Compound; Space group; Theory; Result
LiTiPtIn; P4/nmm; r2SCAN; E_form -0.54 eV per atom
MoPt2-type Pt₂W; -; r²SCAN, with independent particles; "k (film, λ = 365 nm) 4.05; film refractive index at 365 nm 3.45"